Within r²SCAN, CoN (F-43m) is found to have a reflectance at a wavelength of 450 nm of 62 %, a reflectance at a wavelength of 550 nm of 66 %, a reflectance at a wavelength of 633 nm of 69 % and a reflectance at a wavelength of 650 nm of 69 %.
Within r²SCAN, Ga2Ir3Nb (P4/mmm, no. 123) is found to have an absolute value of the nuclear quadrupole coupling constant of gallium of 5.28 MHz and a position of the highest-frequency peak in the gallium NQR spectrum of 2.64 MHz.
Within r²SCAN+U, Fe3NiO24P6Sb2 (R3, no. 146) is found to have an abs(m_spin) on Ni (SOC) of 1.72 Bohr magnetons and an abs(m_spin) on Fe (SOC) of 3.99 Bohr magnetons.
BaIr2Zn5 (Immm, no. 71) was studied in r²SCAN, where its Fermi-level DOS including spin-orbit effects equals 0.41 per eV per atom.